- orthorhombic In1 Mg1 Rh2 in Cmcm, no. 63: AM05 density of states N(E) averaged over approximately E_F ± 0.4 eV 0.366 states/eV per atom
- AuIn in P21/m, neutral Au vacancy, 24-atom cell: DFT-PBEsol (remark: doubtful: it relaxed to a cell whose proportions differ from the given one's by over 8%) density of states N(E) averaged over approximately E_F ± 0.4 eV 0.320 states/eV per atom
- ScIrCoGa in F-43m, Zr substituting for Sc, 1 in 8: DFT-PBEsol density of states N(E) averaged over approximately E_F ± 0.4 eV 0.449 states/eV per atom, largest atomic spin magnetic moment 0.078 μ_B
- Ta4AlC3 MAX phase, Ta-site W (3-fold site), 3.12% W-doped: DFT (r2SCAN) density of states N(E) averaged over approximately E_F ± 0.4 eV 0.321 states/eV per atom
- orthorhombic La2 Pd4 Sb3 Sc1 in C222, no. 21: rMS-RPBEl density of states N(E) averaged over approximately E_F ± 0.4 eV 0.503 states/eV per atom
- Ti5In2Sb in I4/mmm: TM density of states N(E) averaged over approximately E_F ± 0.4 eV 0.929 states/eV per atom
- monoclinic As1 In5 N1 P2 Sb1 in Pm, no. 6: optB88-vdW density of states N(E) averaged over approximately E_F ± 0.4 eV 0.092 states/eV per atom
- Si4CSnGe2 in Cm: DFT (r2SCAN) density of states N(E) averaged over approximately E_F ± 0.4 eV 0.124 states/eV per atom, VRH shear modulus G 53.70 GPa, Young's modulus (Voigt–Reuss–Hill average) 133.8 GPa, maximum zone-centre vibrational frequency of the computational cell 615.7 cm^-1, ν (Hill average) 0.246, Vickers hardness predicted by an empirical model 8.109 GPa
- tetragonal Al1 Ru4 Ta3 in P4/mmm, no. 123: AM05 density of states N(E) averaged over approximately E_F ± 0.4 eV 0.590 states/eV per atom
- monoclinic Hf1 Mo1 Si6 Ti1 in P2, no. 3, neutral Hf on the Mo site, periodic cell with 36 atoms: r2SCAN+SOC density of states N(E) averaged over approximately E_F ± 0.4 eV 0.271 states/eV per atom
- Ru2RhCo5 in P3m1: hybrid DFT (HSE06) density of states N(E) averaged over approximately E_F ± 0.4 eV 0.456 states/eV per atom, near-E_F spin polarization -18.44 %, largest atomic spin magnetic moment 2.218 μ_B
- Mo4ReS9Te in Cm: r2SCAN+D3(BJ) density of states N(E) averaged over approximately E_F ± 0.4 eV 0.400 states/eV per atom, near-E_F spin polarization 6.83 %, largest atomic spin magnetic moment 0.406 μ_B
- tetragonal Ca1 N1 Rh1 in P42/mmc, no. 131: DFT (LDA) density of states N(E) averaged over approximately E_F ± 0.4 eV 0.432 states/eV per atom
- orthorhombic Ag1 Cu3 O4 in Fmmm, no. 69: DFT (r2SCAN) density of states N(E) averaged over approximately E_F ± 0.4 eV 0.499 states/eV per atom, VRH shear modulus G 19.30 GPa, Young's modulus (Voigt–Reuss–Hill average) 55.53 GPa, ΔE_mix vs. P42/mmc AgO and P42/mmc CuO -12.35 meV atom⁻¹, ν (Hill average) 0.438, speed of sound (longitudinal, polycrystalline) 5.223 km/s
- monoclinic Ga2 Ir1 Sc1 in P21/m, no. 11, Sc-site Ti, on 1 of 8 sublattice sites: DFT (r2SCAN) density of states N(E) averaged over approximately E_F ± 0.4 eV 0.533 states/eV per atom
- trigonal Ir1 Si1 Ti1 in P31m, no. 157, Ti-site Mn, on 1 of 9 sublattice sites: hybrid DFT (HSE06) density of states N(E) averaged over approximately E_F ± 0.4 eV 0.341 states/eV per atom, near-E_F spin polarization -4.43 %, total spin moment m_s of the cell 2.843 μ_B, largest atomic spin magnetic moment 4.170 μ_B
- rhombohedral Cu1 In1 O3 in R3m, no. 160: HSEsol density of states N(E) averaged over approximately E_F ± 0.4 eV 0.079 states/eV per atom
- trigonal C3 In2 N3 Zr8 in P-3m1, no. 164: WC density of states N(E) averaged over approximately E_F ± 0.4 eV 0.274 states/eV per atom
- L21 TaCo2Al, Co-site Ni, on 1 of 16 sublattice sites: DFT-PBEsol density of states N(E) averaged over approximately E_F ± 0.4 eV 0.599 states/eV per atom, near-E_F spin polarization 0.12 %, total spin moment m_s of the cell 13.14 μ_B, largest atomic spin magnetic moment 0.991 μ_B
- cubic Cu4 Sb1 Sn1 in F-43m, no. 216, Sn-site As, on 1 of 4 sublattice sites: WC density of states N(E) averaged over approximately E_F ± 0.4 eV 0.340 states/eV per atom
- monoclinic Al1 Sr1 in C2/m, no. 12: WC density of states N(E) averaged over approximately E_F ± 0.4 eV 0.642 states/eV per atom
- La5Ir2O12 in C2/m, neutral La vacancy (site 3 of 3), 38-atom cell: hybrid DFT (HSE06) density of states N(E) averaged over approximately E_F ± 0.4 eV 0.203 states/eV per atom
- tetragonal Au1 Co2 Pd9 in P4/mmm, no. 123, Co-site Ni, on 1 of 8 sublattice sites: DFT-PBEsol density of states N(E) averaged over approximately E_F ± 0.4 eV 1.315 states/eV per atom, near-E_F spin polarization -46.77 %, total spin moment m_s of the cell 26.11 μ_B, largest atomic spin magnetic moment 2.133 μ_B
- tetragonal Ag1 Bi1 Pd2 in P4/mmm, no. 123: DFT (r2SCAN) (remark: doubtful) density of states N(E) averaged over approximately E_F ± 0.4 eV 0.394 states/eV per atom